Calculated properties

Within PBEsol on HSE06 geometries, W_Hf–Sc_Hf in monoclinic hafnium oxide in P2₁/c, #14 (-1 charge state, S = 1, near-C1 symmetry) is found to have a net spin on all the Hf atoms of 0.12 electrons, a net spin on all the O atoms of 0.50 electrons, a net spin on all the Sc atoms of 0.01 electrons and a net spin on all the W atoms of 1.37 electrons.